According to ωB97M-V with measured sublimation enthalpies, the reaction 3 MoO2F2(g) + 2 CH3CH2I(g) → Mo(s) + 2 MoOF3(g) + 4 CO(g) + 5 H2(g) + 2 I(g) (remark: this method missed its lab check) has a reaction enthalpy at 298 K of 7.32 eV.